DFT results

r²SCAN predicts that WSi₂ (C11b), (103)[010] symmetric tilt GB, Cl on W site (one solute atom per 1.00 nm²) (remark: not checked against measurements) has a lowest segregation energy, referenced to a substitutional site in bulk WSi₂ (negative values favour segregation) of -1.32 eV.